First-principles data

compound & system & theory & remark & result \\
\hline
benzotriazole adsorbed on diamond(100)-(2×1), with one H on each dimer atom & molecular adsorption, coverage 0.99 nm⁻² & ωB97M-V//r2SCAN+rVV10 & not checked against measurements & adsorption energy (negative if bound) -0.70 eV \\
Si(nPr)Cl3 adsorbed on bare monoclinic WO3(001) & molecular adsorption, coverage 0.92 nm⁻² & rev-vdW-DF2//r2SCAN+rVV10 & not checked against measurements; at best metastable, as a reacted form is lower in r2SCAN+rVV10 & adsorption energy (negative if bound) -0.65 eV \\
regular Ga-O bond near the a-Al$_{2}$O$_{3}$/a-InGaZnO$_{4}$ interface & 1.1 Å into the amorphous InGaZnO4 from interface 2, total charge 0, reaction: Ga-O + H2 → Ga-H + H-O & HISS & one path at one site in one model; may include a change elsewhere in the stack; not checked against measurements & forward reaction barrier 0.54 eV; activation energy for the reverse reaction, E$_{a}$,r 0.28 eV; total-energy change from initial to final state 0.26 eV \\
product adduct in the gas-phase ligand-exchange reaction of MoOCl$_{4}$ with Zn(C$_{2}$H$_{5}$)$_{2}$ to give MoO(C$_{2}$H$_{5}$)Cl$_{3}$ and Zn(C$_{2}$H$_{5}$)Cl & 2S+1 = 1 & ωB97M-V//ωB97X-D3(BJ) (ωB97X-V for some structures) & not checked against measurements & H$_{rel}$ (298 K, separated reactants as zero) -169.9 kJ/mol \\
amorphous In-Zn-O with In:Zn = 1:3 & Zn atom (bonded to 5 O at 2.04 to 2.17 Å), pristine, quenched model 3 & DFT-r2SCAN & such values missed their lab check; a learned potential made the glass & ⁶⁷Zn quadrupolar coupling constant C_Q 15.1 MHz; EFG tensor asymmetry 0.83 \\
gas-phase reaction SnCl3(OMe) → SnHCl3 + HCHO & - & PBE0-D3(BJ) & - & size of the imaginary frequency along the reaction coordinate at the transition state 696 cm⁻¹; breaking C-H bond length in the transition state 1.553 Å; breaking Sn-O bond length in the transition state 2.237 Å; Sn-H distance of the forming bond at the TS 1.850 Å \\
amorphous InGaZnO$_{4}$ surface with OH at an areal density of 6.9 nm⁻² & O atom (in CO2; bonded to C, and to In of the surface) of reacted CO2 (turned into CHO3 (with OH from the slab, on In and Zn)), 0.86 nm⁻² coverage & r2SCAN ΔSCF on r2SCAN+rVV10 geometries & its lab check passed, but had no case like this; one small patch, and a learned potential made the glass; the surface is metastable, as it has a lower form; other products may be lower & O 1s binding energy (referenced to the vacuum level of the adsorbate-free surface, calibrated to one measured line) 537.01 eV; XPS chemical shift of O 1s from the substrate component 2.47 eV; initial-state contribution to the substrate-referenced oxygen 1s binding-energy shift 0.97 eV; ΔBE_final(O 1s) vs. substrate peak 1.50 eV \\
hydrogenation of iPr-amd by N$_{2}$H$_{4}$ to HiPr-amd and NH$_{2}$NH on copper (111) (all species adsorbed) & HiPr-amd: N,N'-diisopropylacetamidine, iPr-amd: N,N'-diisopropylacetamidinate & harmonic transition-state theory on r2SCAN+rVV10//rev-vdW-DF2 & the same calculation in rev-vdW-DF2 missed its lab check on barriers & log10 of the forward rate constant in site⁻¹ s⁻¹ at 200 °C and unit coverages 6.5; log10 of the forward rate constant in site⁻¹ s⁻¹ at 300 °C and unit coverages 7.3; log10 of the forward rate constant in site⁻¹ s⁻¹ at 400 °C and unit coverages 7.9; base-10 logarithm of the per-site reverse rate constant in s⁻¹ at 300 °C and unit coverages 7.1 \\
reaction CH2C(C)CH2* → CH2C(C)CH* + H* on Al-terminated RuAl(100) precovered with 1.9 tmm per nm² & 1.07 nm² cell, tmm: trimethylenemethane & RPBE//rev-vdW-DF2 & not checked against measurements & energy of reaction with all species adsorbed separately 1.46 eV \\
Gd-substituted wurtzite AlN (16.7% cation-site substitution) & (0001) film, in-plane biaxial strain -2%, a single quasi-random Al$_{40}$Gd$_{8}$N$_{48}$ configuration & DFT-PBEsol & the same calculation in r2SCAN+rVV10 missed its lab check & electromechanical coupling coefficient k_t² 4.8 % \\
SiBr$_{3}$CH$_{3}$* → SiBr$_{2}$CH$_{3}$* + Br* on the Si-terminated Mo$_{3}$Si(110) surface & - & rev-vdW-DF2 & not checked against measurements; an adsorbed state has a lower form, perhaps behind a barrier & energy of reaction with all species adsorbed separately -1.31 eV \\
cubic In$_{2}$O$_{3}$ & Zr$_\text{In}$-O$_\text{i}$ pair, charge +1, on the In site with 6 O at 2.13 to 2.23 Å, atom: O with 1 O at 1.48 Å, 1 Zr at 2.09 Å and 1 In at 2.13 Å, part of the defect & HSE06 ΔSCF on r2SCAN geometries & such values missed their lab check & ΔE$_{B}$(O 1s) relative to the perfect crystal 2.79 eV \\